DFT results

tetragonal Ca$_2$PdNi$_3$As$_4$ [P$\bar{4}$m2] by BEEF-vdW -> density of states within about 0.4 eV of the Fermi level 0.551 states/eV per atom
rhombohedral CaIr$_2$RhAl$_4$(10$\bar{1}$0) surface [R$\bar{3}$m], t$_{film}$ = 6.1 Å by DFT-PBEsol -> surface energy 1.68 J/m2
rhombohedral Mo$_2$S$_2$SeTe [R3m] by r2SCANh -> theoretical widest gap near the Fermi level 0.898 eV, theoretical gap between filled and empty levels 0.898 eV
hexagonal HfTiPd$_4$Al$_2$ [P$\bar{6}$m2] by HISS -> density of states within about 0.2 eV of the Fermi level 0.420 states/eV per atom
Mg2CuAl [P63/mmc] by DFT-PBEsol (remark: without LO-TO splitting) -> top optical phonon 317 cm-1
tetragonal PbClI(100) surface [P4/nmm], t$_{film}$ = 11.8 Å by mBEEF -> ionization energy 7.08 eV
Nb5Si3 [Fmmm], Ga substituting for Nb (site 1 of 3), 1 in 20 by DFT-PBEsol -> substitution energy 1.91 eV
orthorhombic ditantalum silicide (Ta$_2$Si) [Pnma], (100) surface plane, t$_{film}$ = 16.8 Å by PET-OMat-S (machine-learned potential) -> surface energy 2.94 J/m2
tetragonal Hf$_2$MoPd(110) surface [P4/mmm], t$_{film}$ = 4.7 Å by DFT-HSE06 -> theoretical band gap 0.00 eV
monoclinic Cd$_3$Zn$_2$SeTe$_4$ [Cm] by DFT-PBEsol -> mean electron mass 0.06 m_e
orthorhombic MgZn$_6$Ga$_2$(010) surface [Immm], t$_{film}$ = 14.9 Å by BEEF-vdW -> density of states within about 0.2 eV of the Fermi level 0.298 states/eV per atom
monoclinic Au$_2$Pd$_3$Sn$_2$(100) surface [C2/m], t$_{film}$ = 9.0 Å by DFT-r2SCAN -> density of states within about 0.2 eV of the Fermi level 0.399 states/eV per atom
trigonal Rh$_2$Pt [P$\bar{3}$m1] by DFT-HSE06 -> density of states within about 0.2 eV of the Fermi level 1.065 states/eV per atom, mean Fermi velocity 5.373 10⁵ m/s
tetragonal AgIn$_4$(110) surface [I4/mmm], t$_{film}$ = 7.0 Å by DFT-r2SCAN -> work function 4.15 eV
β-CsBiS$_2$(001) surface, t$_{film}$ = 7.2 Å by PBEsol+D3(BJ) -> ionization energy 4.18 eV
Pt2AuAg3 [P-3m1] by DFT-HSE06 (remark: doubtful: it includes the strain energy of another functional's geometry) -> energy of formation -0.07 eV/atom
orthorhombic Sr$_2$Ga$_3$ [Fdd2] by DFT-PBEsol -> energy of formation -0.43 eV/atom
trigonal dimolybdenum carbide (Mo$_2$C) [P$\bar{3}$1m], oxygen on the carbon site (site 2 of 2), 1 in every 9 substituted by vdW-DF3-opt1 -> density of states within about 0.4 eV of the Fermi level 0.665 states/eV per atom
tetragonal BaPt$_2$Ga$_2$ [I4/mmm], lanthanum on the barium site, 1 in every 5 substituted by DFT-HSE06 (remark: doubtful: it includes the strain energy of another functional's geometry) -> substitution energy -0.93 eV
tetragonal CaCuPtGe$_2$(100) surface [I$\bar{4}$m2], t$_{film}$ = 8.4 Å by PET-OMAD-S (machine-learned potential) -> surface energy 0.96 J/m2
rhombohedral AcGaF$_6$ [R$\bar{3}$m], neutral oxygen interstitial, 24-atom supercell by DFT-HSE06 -> largest shift of a host atom 0.409 Å
trigonal SrInGeH [P3m1], tin on the germanium site, 1 in every 9 substituted by DFT-PBEsol -> theoretical widest gap near the Fermi level 0.509 eV, theoretical gap between filled and empty levels 0.509 eV
Rb2MnI6 [Fm-3m] by DFT-PBEsol -> volume 37.6 Å³/atom
SrNiIn4 [Cmcm] by DFT-PBEsol -> volume 22.8 Å³/atom